Simulation summary

La6BiSe5 (space group C2/m), (010) surface, 6.5 Å film by DFT-HSE06 => calculated band gap E_g 0.0 eV
(010) GaIrYLa surface (space group Amm2), 4.2 Å thick by DFT-r2SCAN => calculated band gap E_g 0.0 eV